Simulation summary

| formula | space group | theory | mean Bader basin volume (Pd) [Å³] | mean Bader basin volume (Ta) [Å³] | mean Bader basin volume (Te) [Å³] |
|---|---|---|---|---|---|
| Ta3Pd3Te14 | P21/m | r²SCAN+rVV10 | 18.1 | 14.9 | 32.0 |